Relaxed structures from a DFT study of the reaction Ti* + 2 B(CH3)3(g) → [2 B in Ti's place, with 2 CH3 adsorbed]* + Ti(CH3)4(g) at a top Ti atom (originally bonded to 5 O) on bare rutile TiO2(110)

They can include metastable forms and reference structures, such as a clean host or a free molecule. Learned potentials proposed many of the starting structures, and made any amorphous part.

A slab (B2C2H18O78Ti35), relaxed in r2SCAN+rVV10 with the first 54 atoms held:
135
Lattice="10.9719 0 0 3.3121 10.4601 0 0 0 30" pbc="T T F"
H 0.693 0.504 6
H 3.074 2.247 6
H 5.455 3.991 6
H 7.835 5.734 6
H 10.216 7.477 6
H 12.597 9.221 6
H 6.201 1.511 6.433
O 2.484 1.582 6.391
O 4.865 3.325 6.391
H 8.581 3.255 6.433
H 10.962 4.998 6.433
O 7.245 5.068 6.391
H 2.371 6.741 6.433
O 9.626 6.812 6.391
H 4.751 8.485 6.433
O 12.007 8.555 6.391
H 7.132 10.228 6.433
O 3.415 10.299 6.391
O 6.676 0.872 7.001
O 9.057 2.615 7.001
O 11.438 4.358 7.001
O 2.846 6.102 7.001
O 5.227 7.845 7.001
O 7.608 9.588 7.001
Ti 0 0 8.27
Ti 5.486 0 8.27
O 9.032 0.152 8.27
O 4.321 1.591 8.27
Ti 2.381 1.743 8.27
Ti 7.867 1.743 8.27
O 11.413 1.895 8.27
O 6.701 3.335 8.27
Ti 4.761 3.487 8.27
Ti 10.247 3.487 8.27
O 2.821 3.639 8.27
O 9.082 5.078 8.27
Ti 1.656 5.23 8.27
Ti 7.142 5.23 8.27
O 5.202 5.382 8.27
O 11.463 6.821 8.27
Ti 4.037 6.973 8.27
Ti 9.523 6.973 8.27
O 7.583 7.125 8.27
O 2.871 8.565 8.27
Ti 6.417 8.717 8.27
Ti 11.903 8.717 8.27
O 9.963 8.869 8.27
O 5.252 10.308 8.27
O 6.676 0.872 9.538
O 9.057 2.615 9.538
O 11.438 4.358 9.538
O 2.846 6.102 9.538
O 5.227 7.845 9.538
O 7.608 9.588 9.538
O 2.394 1.735 10.281
O 4.782 3.48 10.282
O 7.156 5.225 10.294
O 9.539 6.971 10.304
O 11.928 8.721 10.302
O 3.331 10.45 10.291
Ti 5.914 4.314 11.424
Ti 13.187 9.604 11.439
O 4.749 1.011 11.53
O 11.004 2.461 11.533
Ti 9.087 2.554 11.526
Ti 8.343 6.071 11.467
O 11.876 6.264 11.538
Ti 10.722 7.887 11.462
O 8.629 0.706 11.55
Ti 1.289 0.919 11.602
Ti 3.488 2.581 11.584
O 7.149 2.777 11.555
O 2.42 4.214 11.564
O 9.484 4.51 11.552
O 4.792 5.919 11.562
Ti 2.837 6.112 11.629
O 7.204 7.687 11.557
O 3.306 8.007 11.571
O 9.57 9.418 11.565
Ti 7.593 9.599 11.563
O 5.68 9.721 11.574
Ti 6.662 0.897 11.702
Ti 11.431 4.375 11.658
Ti 5.263 7.803 11.719
O 10.969 0.032 12.848
O 2.401 1.739 12.774
O 4.813 3.426 12.821
O 7.156 5.248 12.832
O 9.543 6.969 12.844
O 11.921 8.695 12.851
O 6.653 0.896 13.549
O 9.11 2.559 13.534
O 11.393 4.384 13.522
O 2.813 6.135 13.533
O 7.622 9.628 13.543
O 5.258 7.785 13.556
Ti 4.72 3.513 14.631
Ti 7.103 5.24 14.623
Ti 9.53 6.991 14.634
Ti 11.96 8.68 14.636
Ti 0.107 0.022 14.667
Ti 10.103 3.548 14.809
Ti 8.751 10.311 14.848
O 6.771 3.416 14.935
O 2.971 3.764 14.871
Ti 1.806 5.202 14.902
O 9.008 0.088 14.99
Ti 7.984 1.717 14.957
O 9.091 5.129 14.987
O 5.23 5.34 14.951
O 11.414 6.847 15.022
Ti 4.045 7.001 15.046
O 7.648 7.09 14.984
O 2.852 8.609 14.985
Ti 6.366 8.739 15.047
O 9.996 8.86 14.962
O 5.101 10.122 14.973
O 11.328 1.869 15.235
O 4.737 1.783 15.495
O 9.017 2.673 16.041
O 11.612 3.981 16.062
O 2.828 6.115 16.08
O 5.257 7.766 16.133
O 7.613 9.633 16.066
O 6.705 0.912 16.233
B 1.033 2.638 16.173
B 5.683 1.785 16.525
H 2.602 1.3 16.925
C 1.928 2.071 17.303
H 4.988 3.554 17.69
C 5.563 2.633 17.823
H 2.504 2.854 17.796
H 1.294 1.6 18.062
H 6.544 2.879 18.23
H 5.029 2.047 18.58

A slab (B2C2H18O78Ti35), relaxed in r2SCAN+rVV10 with the first 54 atoms held:
135
Lattice="10.9719 0 0 3.3121 10.4601 0 0 0 30" pbc="T T F"
H 0.693 0.504 6
H 3.074 2.247 6
H 5.455 3.991 6
H 7.835 5.734 6
H 10.216 7.477 6
H 12.597 9.221 6
H 6.201 1.511 6.433
O 2.484 1.582 6.391
O 4.865 3.325 6.391
H 8.581 3.255 6.433
H 10.962 4.998 6.433
O 7.245 5.068 6.391
H 2.371 6.741 6.433
O 9.626 6.812 6.391
H 4.751 8.485 6.433
O 12.007 8.555 6.391
H 7.132 10.228 6.433
O 3.415 10.299 6.391
O 6.676 0.872 7.001
O 9.057 2.615 7.001
O 11.438 4.358 7.001
O 2.846 6.102 7.001
O 5.227 7.845 7.001
O 7.608 9.588 7.001
Ti 0 0 8.27
Ti 5.486 0 8.27
O 9.032 0.152 8.27
O 4.321 1.591 8.27
Ti 2.381 1.743 8.27
Ti 7.867 1.743 8.27
O 11.413 1.895 8.27
O 6.701 3.335 8.27
Ti 4.761 3.487 8.27
Ti 10.247 3.487 8.27
O 2.821 3.639 8.27
O 9.082 5.078 8.27
Ti 1.656 5.23 8.27
Ti 7.142 5.23 8.27
O 5.202 5.382 8.27
O 11.463 6.821 8.27
Ti 4.037 6.973 8.27
Ti 9.523 6.973 8.27
O 7.583 7.125 8.27
O 2.871 8.565 8.27
Ti 6.417 8.717 8.27
Ti 11.903 8.717 8.27
O 9.963 8.869 8.27
O 5.252 10.308 8.27
O 6.676 0.872 9.538
O 9.057 2.615 9.538
O 11.438 4.358 9.538
O 2.846 6.102 9.538
O 5.227 7.845 9.538
O 7.608 9.588 9.538
O 2.419 1.728 10.282
O 4.793 3.467 10.292
O 7.165 5.209 10.299
O 9.538 6.951 10.306
O 11.913 8.691 10.292
O 3.338 10.444 10.277
Ti 5.92 4.303 11.428
Ti 13.147 9.615 11.382
O 8.657 0.699 11.539
O 11.015 2.451 11.523
O 2.423 4.195 11.512
O 4.824 5.944 11.548
Ti 8.317 6.089 11.467
Ti 10.738 7.82 11.465
O 5.681 9.727 11.546
Ti 1.296 0.933 11.559
O 4.768 1.014 11.589
Ti 3.53 2.538 11.609
O 7.136 2.766 11.6
Ti 11.459 4.336 11.565
O 9.521 4.514 11.586
O 11.876 6.249 11.576
O 7.187 7.664 11.564
Ti 5.22 7.863 11.6
O 3.291 7.993 11.556
O 9.566 9.398 11.559
Ti 6.706 0.849 11.677
Ti 9.078 2.608 11.704
Ti 2.885 6.064 11.677
Ti 7.629 9.579 11.688
O 2.38 1.748 12.775
O 4.746 3.523 12.839
O 7.174 5.223 12.841
O 9.528 6.963 12.849
O 11.9 8.704 12.835
O 3.322 10.438 12.806
O 6.756 0.824 13.533
O 11.535 4.286 13.539
O 2.884 6.039 13.529
O 5.213 7.902 13.542
O 9.162 2.568 13.565
O 7.597 9.579 13.562
Ti 4.818 3.386 14.649
Ti 7.161 5.216 14.624
Ti 9.5 6.957 14.638
Ti 11.855 8.69 14.611
Ti 14.213 10.331 14.57
Ti 12.526 5.214 14.825
O 4.52 1.668 14.915
O 11.477 6.808 14.942
Ti 4.188 7.046 14.903
O 2.831 8.525 14.933
Ti 5.485 0.085 14.992
O 9.07 0.064 14.951
Ti 7.89 1.72 15.027
O 6.723 3.365 14.958
O 9.113 5.094 14.977
O 5.328 5.413 14.959
O 7.641 7.093 14.978
Ti 6.489 8.778 15.044
O 10.01 8.778 14.987
Ti 10.266 3.432 15.059
O 11.411 1.667 15.239
O 5.108 10.329 15.208
O 3.174 3.957 15.484
B 1.576 1.109 15.824
O 6.754 0.828 16.095
O 9.064 2.609 16.116
O 11.52 4.315 16.051
O 5.268 7.831 16.077
O 7.63 9.626 16.107
O 2.92 6.107 16.19
B 3.449 4.882 16.506
H 3.319 1.511 17.119
C 2.232 1.563 17.151
H 1.906 2.556 17.45
H 4.877 3.661 17.715
C 4.221 4.532 17.811
H 1.914 0.851 17.922
H 4.803 5.385 18.162
H 3.501 4.285 18.598

A slab (B2C2H18O78Ti35), relaxed in r2SCAN+rVV10 with the first 54 atoms held:
135
Lattice="10.9719 0 0 3.3121 10.4601 0 0 0 30" pbc="T T F"
H 0.693 0.504 6
H 3.074 2.247 6
H 5.455 3.991 6
H 7.835 5.734 6
H 10.216 7.477 6
H 12.597 9.221 6
H 6.201 1.511 6.433
O 2.484 1.582 6.391
O 4.865 3.325 6.391
H 8.581 3.255 6.433
H 10.962 4.998 6.433
O 7.245 5.068 6.391
H 2.371 6.741 6.433
O 9.626 6.812 6.391
H 4.751 8.485 6.433
O 12.007 8.555 6.391
H 7.132 10.228 6.433
O 3.415 10.299 6.391
O 6.676 0.872 7.001
O 9.057 2.615 7.001
O 11.438 4.358 7.001
O 2.846 6.102 7.001
O 5.227 7.845 7.001
O 7.608 9.588 7.001
Ti 0 0 8.27
Ti 5.486 0 8.27
O 9.032 0.152 8.27
O 4.321 1.591 8.27
Ti 2.381 1.743 8.27
Ti 7.867 1.743 8.27
O 11.413 1.895 8.27
O 6.701 3.335 8.27
Ti 4.761 3.487 8.27
Ti 10.247 3.487 8.27
O 2.821 3.639 8.27
O 9.082 5.078 8.27
Ti 1.656 5.23 8.27
Ti 7.142 5.23 8.27
O 5.202 5.382 8.27
O 11.463 6.821 8.27
Ti 4.037 6.973 8.27
Ti 9.523 6.973 8.27
O 7.583 7.125 8.27
O 2.871 8.565 8.27
Ti 6.417 8.717 8.27
Ti 11.903 8.717 8.27
O 9.963 8.869 8.27
O 5.252 10.308 8.27
O 6.676 0.872 9.538
O 9.057 2.615 9.538
O 11.438 4.358 9.538
O 2.846 6.102 9.538
O 5.227 7.845 9.538
O 7.608 9.588 9.538
O 2.4 1.722 10.272
O 4.795 3.476 10.295
O 7.145 5.215 10.304
O 9.542 6.967 10.305
O 11.934 8.72 10.301
O 3.338 10.44 10.288
Ti 5.954 4.267 11.446
Ti 13.209 9.578 11.443
O 8.64 0.706 11.539
O 4.763 1.008 11.538
Ti 9.119 2.541 11.546
O 11.01 2.458 11.535
O 2.419 4.199 11.539
O 9.476 4.504 11.536
Ti 8.372 6.038 11.462
O 11.892 6.277 11.531
Ti 10.78 7.823 11.463
Ti 1.318 0.875 11.594
Ti 3.519 2.531 11.566
O 7.137 2.768 11.578
O 4.8 5.917 11.555
Ti 2.9 6.065 11.607
O 7.206 7.68 11.557
O 3.303 7.992 11.583
O 9.568 9.41 11.555
Ti 7.644 9.56 11.569
O 5.685 9.71 11.574
Ti 6.69 0.854 11.692
Ti 11.463 4.352 11.66
Ti 5.282 7.803 11.715
O 0.012 0.032 12.841
O 2.425 1.711 12.758
O 7.15 5.239 12.846
O 9.542 6.964 12.846
O 11.917 8.719 12.847
O 4.753 3.445 12.872
O 6.691 0.859 13.543
O 9.126 2.57 13.53
O 11.377 4.446 13.48
O 2.854 6.051 13.528
O 7.636 9.617 13.545
O 5.269 7.77 13.557
Ti 7.11 5.201 14.631
Ti 9.504 6.976 14.633
Ti 11.992 8.763 14.633
Ti 0.147 0.169 14.658
Ti 4.57 3.534 14.665
Ti 7.985 1.781 14.911
O 6.766 3.382 14.923
Ti 10.207 3.518 14.876
Ti 12.67 5.373 14.898
O 2.853 8.591 14.949
Ti 8.782 10.3 14.854
O 9.069 0.127 14.987
O 11.562 2.006 14.972
O 2.72 3.522 14.968
O 9.097 5.117 14.987
O 5.2 5.283 14.979
O 11.435 6.864 15.02
Ti 4.049 7.028 15.034
O 7.646 7.076 14.978
Ti 6.374 8.747 15.042
O 10.006 8.848 14.987
O 5.092 10.107 14.992
O 4.74 1.812 15.477
B 1.574 2.868 15.781
O 9.095 2.631 16.035
O 11.667 4.1 15.997
O 2.852 6.088 16.069
O 5.276 7.746 16.124
O 7.621 9.637 16.062
O 6.711 0.925 16.2
B 5.708 1.82 16.492
H 2.645 1.28 16.928
C 2.041 2.169 17.118
H 1.166 1.867 17.701
H 2.62 2.857 17.738
H 5.051 3.611 17.653
C 5.613 2.681 17.783
H 6.602 2.914 18.179
H 5.078 2.109 18.549

A slab (B2C2H18O78Ti35), relaxed in r2SCAN+rVV10 with the first 54 atoms held:
135
Lattice="10.9719 0 0 3.3121 10.4601 0 0 0 30" pbc="T T F"
H 0.693 0.504 6
H 3.074 2.247 6
H 5.455 3.991 6
H 7.835 5.734 6
H 10.216 7.477 6
H 12.597 9.221 6
H 6.201 1.511 6.433
O 2.484 1.582 6.391
O 4.865 3.325 6.391
H 8.581 3.255 6.433
H 10.962 4.998 6.433
O 7.245 5.068 6.391
H 2.371 6.741 6.433
O 9.626 6.812 6.391
H 4.751 8.485 6.433
O 12.007 8.555 6.391
H 7.132 10.228 6.433
O 3.415 10.299 6.391
O 6.676 0.872 7.001
O 9.057 2.615 7.001
O 11.438 4.358 7.001
O 2.846 6.102 7.001
O 5.227 7.845 7.001
O 7.608 9.588 7.001
Ti 0 0 8.27
Ti 5.486 0 8.27
O 9.032 0.152 8.27
O 4.321 1.591 8.27
Ti 2.381 1.743 8.27
Ti 7.867 1.743 8.27
O 11.413 1.895 8.27
O 6.701 3.335 8.27
Ti 4.761 3.487 8.27
Ti 10.247 3.487 8.27
O 2.821 3.639 8.27
O 9.082 5.078 8.27
Ti 1.656 5.23 8.27
Ti 7.142 5.23 8.27
O 5.202 5.382 8.27
O 11.463 6.821 8.27
Ti 4.037 6.973 8.27
Ti 9.523 6.973 8.27
O 7.583 7.125 8.27
O 2.871 8.565 8.27
Ti 6.417 8.717 8.27
Ti 11.903 8.717 8.27
O 9.963 8.869 8.27
O 5.252 10.308 8.27
O 6.676 0.872 9.538
O 9.057 2.615 9.538
O 11.438 4.358 9.538
O 2.846 6.102 9.538
O 5.227 7.845 9.538
O 7.608 9.588 9.538
O 2.4 1.723 10.271
O 4.795 3.476 10.295
O 7.146 5.215 10.303
O 9.542 6.967 10.305
O 11.934 8.721 10.301
O 3.338 10.44 10.288
Ti 5.954 4.267 11.446
Ti 13.209 9.579 11.443
O 8.64 0.706 11.54
O 4.763 1.009 11.538
Ti 9.119 2.542 11.546
O 11.01 2.458 11.535
O 2.419 4.199 11.539
O 9.476 4.504 11.534
Ti 8.373 6.037 11.462
O 11.892 6.277 11.53
Ti 10.782 7.821 11.462
Ti 1.318 0.875 11.594
Ti 3.52 2.53 11.566
O 7.137 2.769 11.577
O 4.801 5.917 11.556
Ti 2.902 6.065 11.606
O 7.206 7.68 11.558
O 3.303 7.991 11.583
O 9.567 9.41 11.555
Ti 7.646 9.559 11.57
O 5.685 9.71 11.574
Ti 6.69 0.854 11.692
Ti 11.464 4.351 11.66
Ti 5.282 7.805 11.715
O 0.012 0.031 12.841
O 2.425 1.711 12.758
O 7.15 5.239 12.846
O 9.542 6.964 12.846
O 11.917 8.719 12.847
O 4.753 3.445 12.872
O 6.691 0.859 13.542
O 9.125 2.571 13.53
O 11.377 4.447 13.48
O 2.853 6.052 13.528
O 7.636 9.617 13.545
O 5.268 7.771 13.557
Ti 7.109 5.202 14.631
Ti 9.505 6.976 14.633
Ti 11.991 8.764 14.633
Ti 0.147 0.169 14.658
Ti 4.57 3.535 14.664
Ti 7.985 1.782 14.911
O 6.766 3.383 14.924
Ti 10.207 3.519 14.875
Ti 12.67 5.373 14.898
O 2.853 8.591 14.95
Ti 8.782 10.301 14.854
O 9.069 0.127 14.986
O 11.562 2.007 14.972
O 2.72 3.522 14.968
O 9.097 5.118 14.988
O 5.2 5.284 14.979
O 11.435 6.865 15.02
Ti 4.048 7.029 15.034
O 7.645 7.076 14.978
Ti 6.374 8.748 15.042
O 10.006 8.849 14.986
O 5.091 10.108 14.992
O 4.739 1.812 15.476
B 1.574 2.869 15.781
O 9.095 2.632 16.035
O 11.667 4.1 15.997
O 2.852 6.088 16.069
O 5.276 7.746 16.124
O 7.621 9.638 16.061
O 6.711 0.926 16.201
B 5.708 1.821 16.491
H 2.645 1.281 16.928
C 2.04 2.169 17.117
H 5.053 3.614 17.65
H 1.166 1.866 17.701
H 2.619 2.857 17.738
C 5.611 2.682 17.782
H 6.599 2.911 18.183
H 5.069 2.112 18.545

A slab (B2C2H18O78Ti35), relaxed in r2SCAN+rVV10 with the first 54 atoms held:
135
Lattice="10.9719 0 0 3.3121 10.4601 0 0 0 30" pbc="T T F"
H 0.693 0.504 6
H 3.074 2.247 6
H 5.455 3.991 6
H 7.835 5.734 6
H 10.216 7.477 6
H 12.597 9.221 6
H 6.201 1.511 6.433
O 2.484 1.582 6.391
O 4.865 3.325 6.391
H 8.581 3.255 6.433
H 10.962 4.998 6.433
O 7.245 5.068 6.391
H 2.371 6.741 6.433
O 9.626 6.812 6.391
H 4.751 8.485 6.433
O 12.007 8.555 6.391
H 7.132 10.228 6.433
O 3.415 10.299 6.391
O 6.676 0.872 7.001
O 9.057 2.615 7.001
O 11.438 4.358 7.001
O 2.846 6.102 7.001
O 5.227 7.845 7.001
O 7.608 9.588 7.001
Ti 0 0 8.27
Ti 5.486 0 8.27
O 9.032 0.152 8.27
O 4.321 1.591 8.27
Ti 2.381 1.743 8.27
Ti 7.867 1.743 8.27
O 11.413 1.895 8.27
O 6.701 3.335 8.27
Ti 4.761 3.487 8.27
Ti 10.247 3.487 8.27
O 2.821 3.639 8.27
O 9.082 5.078 8.27
Ti 1.656 5.23 8.27
Ti 7.142 5.23 8.27
O 5.202 5.382 8.27
O 11.463 6.821 8.27
Ti 4.037 6.973 8.27
Ti 9.523 6.973 8.27
O 7.583 7.125 8.27
O 2.871 8.565 8.27
Ti 6.417 8.717 8.27
Ti 11.903 8.717 8.27
O 9.963 8.869 8.27
O 5.252 10.308 8.27
O 6.676 0.872 9.538
O 9.057 2.615 9.538
O 11.438 4.358 9.538
O 2.846 6.102 9.538
O 5.227 7.845 9.538
O 7.608 9.588 9.538
O 2.395 1.734 10.282
O 4.782 3.48 10.282
O 7.157 5.224 10.294
O 9.539 6.971 10.303
O 11.928 8.721 10.302
O 3.331 10.45 10.291
Ti 5.916 4.312 11.424
Ti 13.189 9.601 11.439
O 4.748 1.01 11.531
Ti 9.091 2.547 11.527
O 11.004 2.46 11.533
Ti 8.352 6.061 11.466
O 11.875 6.263 11.539
Ti 10.725 7.885 11.462
O 8.628 0.705 11.55
Ti 1.295 0.91 11.602
Ti 3.49 2.578 11.585
O 7.149 2.776 11.555
O 2.42 4.213 11.564
O 9.485 4.51 11.552
O 4.792 5.918 11.563
Ti 2.838 6.114 11.632
O 7.204 7.687 11.557
O 3.306 8.006 11.571
O 9.57 9.418 11.565
Ti 7.599 9.593 11.562
O 5.68 9.72 11.575
Ti 6.661 0.9 11.703
Ti 11.438 4.37 11.658
Ti 5.269 7.799 11.719
O 10.969 0.031 12.847
O 2.402 1.738 12.774
O 4.814 3.426 12.821
O 7.156 5.248 12.832
O 9.542 6.969 12.843
O 11.922 8.694 12.851
O 6.651 0.897 13.55
O 9.109 2.558 13.534
O 11.395 4.381 13.522
O 2.813 6.134 13.533
O 7.622 9.626 13.543
O 5.259 7.783 13.556
Ti 4.721 3.511 14.632
Ti 7.105 5.241 14.622
Ti 9.531 6.99 14.634
Ti 11.961 8.681 14.636
Ti 0.106 0.021 14.667
Ti 10.104 3.547 14.805
Ti 8.752 10.311 14.846
O 6.773 3.417 14.936
O 2.973 3.764 14.872
Ti 1.806 5.202 14.904
O 9.008 0.088 14.991
Ti 7.981 1.719 14.961
O 9.093 5.128 14.984
O 5.231 5.338 14.954
O 11.415 6.846 15.021
Ti 4.047 7 15.047
O 7.649 7.089 14.986
O 2.853 8.608 14.984
Ti 6.367 8.74 15.048
O 9.996 8.859 14.962
O 5.101 10.122 14.973
O 11.328 1.868 15.234
O 4.738 1.784 15.501
O 9.019 2.673 16.041
O 11.612 3.98 16.062
O 2.828 6.115 16.081
O 5.258 7.765 16.134
O 7.615 9.634 16.066
O 6.706 0.909 16.235
B 1.031 2.637 16.174
B 5.677 1.77 16.538
H 2.593 1.294 16.929
C 1.923 2.068 17.306
H 5.001 3.53 17.724
H 2.5 2.849 17.799
C 5.536 2.585 17.855
H 1.285 1.599 18.065
H 6.506 2.783 18.311
H 4.946 1.999 18.569
